Calculated properties

Formula; System; Method; Remark; Oxygen K-edge XAS onset (0.25 Mb cross-section threshold) [eV]; O K-edge absorption centroid position in the 528–548 eV window [eV]; O K-edge XANES peak energy (peak 1 of 4) [eV]; Energy position of oxygen K-edge XANES peak 2 of 4 [eV]; O K-edge absorption peak energy (3rd of 4 peaks) [eV]; Oxygen K-edge absorption peak energy (4th of 4 peaks) [eV]
amorphous In-Ga-Zn oxide (In:Ga:Zn = 2:1:1); "O atom (neighbours Ga at 1.84 Å (which has 3 O), In at 2.13 Å (6 O), In at 2.15 Å (6 O); 3.07 Å from the defect) at an O vacancy (charge 0; the missing O was bonded to 1 In, 1 Ga and 1 Zn; nearest metals Zn at 1.5 Å, Ga at 1.7 Å, In at 2.1 Å, Ga at 2.9 Å and Zn at 3.5 Å), 1 eV broadening, energy scale calibrated to ZnO's measured peak"; r²SCAN with half a core hole; "such values missed their lab check; a learned potential made the glass"; 531.26; 538.83; 533.1; 535.9; 538.7; 545.1